{"compound": "bare buckled-dimer Ge(100), p(2×2) cell, following iodine adsorption to 12.5 × 10¹⁴ cm⁻²", "system": "surface area of 1.28 nm² per cell", "method": "r²SCAN+rVV10", "remark": "a lower structure may exist; a rebuilt layer, which a real surface needn't reach; from a provisional projection", "mean ICOHP per I-Ge bond, added I with 1 Ge neighbors [eV]": -4.40, "average covalent bond order ICOBI between I and Ge for newly added I bonded to 1 Ge": 0.91}